| Compound | Symmetry | Functional | Result |
|---|---|---|---|
| FeCo2Sn3 | Pmma, orthorhombic | r2SCAN meta-GGA | E_f 0.07 eV/atom |
| Ba2AgAu4In3 | P-4m2 | r2SCAN meta-GGA | optical absorption per unit volume of a small spherical particle in water between 400 and 700 nm 30 μm²/μm³; optical absorption per unit volume of a small spherical particle in water between 700 and 1350 nm 5.0 μm²/μm³ |